Computed values

Formula & Symmetry & Case & Theory & Remark & Mean atomic volume [Å^3/atom] \\
\hline
InGeGaTe3 & I4mm & -1% biaxial strain in the (100) plane & r2SCAN meta-GGA & - & 27.8 \\
ZnCd$_4$S$_2$Se$_3$ & R3m, #160 & -1% biaxial strain in the (0001) plane & Stillinger-Weber (force field) & - & 25.0 \\
SnSi$_5$ & I$\bar{4}$m2, #119 & at 1.5 GPa & DFT (PBEsol) & - & 21.8 \\
Zr$_3$Sb & Pm$\bar{3}$m, #221 & - & r2SCAN meta-GGA & - & 22.1 \\
Ag$_2$PbBr$_4$ & C2/m, #12 & +1.5% biaxial strain in the (010) plane & GFN1-xTB (tight binding) & doubtful: it relaxed to a cell whose proportions differ from the given one's by over 8% & 30.6 \\
MgHgSiGeP4 & I-4 & - & HSE06 hybrid DFT & - & 21.5 \\
WMoPt$_2$ & Pmm2, #25 & - & TM & - & 15.1 \\
magnesium germanium nitride & I$\bar{4}$2d, #122 & -3.6% biaxial strain in the (110) plane & WC & - & 11.5 \\